Computed values

r²SCAN+rVV10 predicts that the reaction WCl5 → WCl4* + Cl* (dissociative adsorption) on bare Nb(110) (1.23 nm² cell) has a d(W–Cl) at the TS (bond cleaved) of 2.90 Å and a lower bound on the imaginary frequency of the transition state of 111 cm-1.